DFT results

r²SCAN gives Cs$_{3}$KAu$_{2}$Bi$_{2}$ (Pm) a mean Cs–neighbor distance (2 nearest neighbors) of 3.686 angstrom and a mean K–neighbor distance (2 nearest neighbors) of 3.541 angstrom.